According to r²SCAN, the ScRuPtSn(100) surface (I-4m2) (film thickness 8.6 Å) has a ⟨dNN⟩ of 2.690 Å, a slab thickness between the outermost nuclei of 7.056 Å and a minimum nearest-neighbour distance of 2.576 Å.
According to r2SCAN+rVV10, a 2D sheet of TlCdFBr2 (P21/m) (layer count 1) has a ⟨dNN⟩ of 2.514 Å, a thickness between the outermost atoms of 4.590 Å, an a-axis length of 3.960 Å and a lattice constant b of 9.720 Å.
According to GGA-PBEsol, a (100)-oriented slab of BaPt2Zn4 (film thickness ~8 Å, plane indexed on the ordered lattice, Mg replacing the outermost Zn atoms) has a ⟨dNN⟩ of 2.610 Å, a thickness between the outermost atoms of 8.577 Å and a distance from a substituted site to the nearest host atom in the film of 2.540 Å.
According to GGA-PBEsol, the (10-10) surface of Mg2Co3Ga (P63/mmc) (4.2 Å film) has a ⟨dNN⟩ of 2.389 Å, a slab thickness between the outermost nuclei of 3.013 Å and a minimum nearest-neighbour distance of 2.176 Å.
According to HSE, the (0001) surface of Sc2Te3 (R-3c) (13.2 Å film) has a ⟨dNN⟩ of 2.873 Å, a slab thickness between the outermost nuclei of 10.09 Å and a minimum nearest-neighbour distance of 2.832 Å.
According to r²SCAN, the ZrPd2Zn2(101) surface (P4/mbm) (film thickness 10.6 Å) has a ⟨dNN⟩ of 2.593 Å, a slab thickness between the outermost nuclei of 10.03 Å and a minimum nearest-neighbour distance of 2.491 Å.
According to r²SCAN, the Ca8Rh(111) surface (Fm-3m) (film thickness 19.1 Å) has a ⟨dNN⟩ of 3.002 Å, a slab thickness between the outermost nuclei of 16.00 Å and a minimum nearest-neighbour distance of 2.707 Å.
At the GGA-PBEsol level, the Na2ZrSe3(010) surface (C2/m) (film thickness 17.9 Å) shows a ⟨dNN⟩ of 2.716 Å, a slab thickness between the outermost nuclei of 17.11 Å and a minimum nearest-neighbour distance of 2.488 Å.
At the r²SCAN level, the (10-10) surface of Ni2Zn2Ge (P-3m1) (13.6 Å film) shows a ⟨dNN⟩ of 2.382 Å, a slab thickness between the outermost nuclei of 12.32 Å and a minimum nearest-neighbour distance of 2.252 Å.
According to r²SCAN, the MgAg3ZnGa(001) surface (P21/m) (film thickness 8.9 Å) has a ⟨dNN⟩ of 2.745 Å, a slab thickness between the outermost nuclei of 6.965 Å and a minimum nearest-neighbour distance of 2.694 Å.
According to HSE, the (11-20) surface of PbVAsO6 (P312) (7.5 Å film) has a ⟨dNN⟩ of 1.776 Å, a slab thickness between the outermost nuclei of 7.284 Å and a minimum nearest-neighbour distance of 1.636 Å.
At the GGA-PBEsol level, the (110) surface of MgYHgTl (F-43m) (12.7 Å film) shows a ⟨dNN⟩ of 3.074 Å, a slab thickness between the outermost nuclei of 10.79 Å and a minimum nearest-neighbour distance of 2.996 Å.